Simulation summary

r2SCAN meta-GGA gives the (001) surface of La5Ag4Zn (space group P4/mmm) (ending in La over Ag, La, Ag, La and Ag) an E_vac − EF of 3.0 eV.